Computed values

- LuHBrI (P-3m1), P-3m1 order with 15% unlike pairs: DFT-LDA (remark: doubtful: it includes the strain energy of another functional's geometry) energy relative to the P-3m1 order with 10% unlike pairs 0.754 meV/atom